Computed values

a-HfO$_2$ surface covered with fluorine at 6.7 atoms/nm², MoO2Cl2 adsorbed on a full inhibitor layer of (dimethylamino)trimethylsilane (bound by SiMe3(NMe2) + F* → C2H6N* + SiC3H9F; 2.5 per nm²), less one molecule per cell,, supercell area of 1.19 nm² by r²SCAN+rVV10 (remark: one patch of a glass that a learned potential made; the slab has a lower form) -> shortest molybdenum–fluorine distance, from the molecule to the surface 2.17 Å, shortest oxygen–hafnium distance, from the molecule to the surface 2.19 Å, precursor Mo height relative to the top of the undisturbed layer (highest heavy atom) 0.4 Å, adsorbate net charge from Bader analysis -0.01 e